Calculated properties

HSE06 on r2SCAN geometries gives an O atom (bonded to 1 In and 3 Zn; 3.06 Å from the defect) at interstitial H (charge +1; as a hydroxyl; nearest metals Zn at 2.5 Å, Zn at 2.5 Å, Zn at 2.6 Å, Zn at 2.6 Å and Zn at 2.6 Å) in a-InZnO (In:Zn = 1:3) (remark: such values missed their lab check; a learned potential made the glass; includes a lasting rearrangement of the glass) a NQCC C_Q for ¹⁷O of 2.76 MHz.
r2SCAN on r2SCAN+rVV10 geometries predicts that the reaction Si-O + HF → Si-F + H-O of one molecule with one Si-O bond in Si<sub>2</sub>N<sub>2</sub>O (amorphous) (3 typical bonds, averaged) (remark: barely checked against measurements; a learned potential made the glass; probably about 0.2 eV too low, to judge by coupled cluster on molecules; at some sites the attacked bond doesn't fully break; at some sites a higher saddle may lie on the way) has a transition-state energy relative to the gas-phase molecule and pristine glass of 1.73 eV and a reaction barrier measured from the molecule's most stable state beside the bond of 1.72 eV.
HISS predicts that an O vacancy in amorphous In-Ga-Zn oxide (In:Ga:Zn = 2:1:3) (mean over samples) (remark: a learned potential made the glass; not checked against measurements; some of its traps are shallow in r2SCAN, and may ionise in a larger cell) has a +2/0 transition level depth below the conduction band edge, from the global-minimum site of each charge state of -0.21 eV.
HSE06 (relaxed in HSE06) gives O<sub>2</sub> as a molecular interstitial in an amorphous oxide with cation composition Ga:Zn = 1:5 (site beside a cavity, triplet O<sub>2</sub> when q = 0, metal-bonded through only one O, O–Zn bond length 2.46 Å) (remark: a learned potential made the glass; not checked against measurements, and a related check on crystals missed; one site in one model; includes a lasting rearrangement of the glass) an effective U of the defect of 0.56 eV.